diamond (C), magnesium-vacancy complex (V_C–Mg_C), μ_tot(q = -2) = 2 μB, μ_tot(q = -3) = 1 μB by HSE06 (remark: an unsure charge correction; such values missed their lab check) -> full width at half maximum of the emission band at 0 K for electron capture at charge -2 0.15 eV, PL FWHM (0 K, hole capture, initial charge -3) 0.15 eV
bixbyite In2O3 in Ia-3, Os on In's site, on the In site with 6 O neighbours at a mean 2.18 Å, net spin 2 μB at charge +3 and 3 μB at charge +2, in a metastable form at charge +3 by DD-r²SCAN (remark: such values missed their lab check) -> full width at half maximum of the emission band at 0 K for electron capture at charge +3 0.50 eV
4H-SiC, oxygen-carbon pair (O_i–C_i), μ_tot(q = +1) = 1 μB, μ_tot(q = 0) = 0 μB by HISS (remark: such values missed their lab check) -> full width at half maximum of the emission band at 0 K for electron capture at charge +1 0.28 eV, PL FWHM (0 K, hole capture, initial charge 0) 0.52 eV
monoclinic HfO2 in P21/c, no. 14, hydrogen-barium pair (H_i–Ba_Hf), μ_tot(q = -2) = 1 μB, μ_tot(q = -3) = 0 μB by HSE06 (remark: one charge is never the lowest (negative U); such values missed their lab check) -> full width at half maximum of the emission band at 0 K for electron capture at charge -2 0.67 eV